First-principles data

## CF4 adsorbed on amorphous InGaZnO4 with 6.9 OH per nm², coverage 0.86 per nm², intact
ωB97M-V//r²SCAN+rVV10 results
remark: not checked against measurements; one small patch, and a learned potential made the glass; the surface is metastable, as it has a lower form
adsorption energy (negative if bound): -0.33 eV

## EtCOOH adsorbed on α-quartz SiO2(0001) with 9.7 geminal silanols per nm², molecularly adsorbed at 0.70 per nm²
HSE06-D3//r²SCAN+rVV10 results
remark: the same calculation in r2SCAN+rVV10 missed its lab check
adsorption energy (negative if bound): -0.74 eV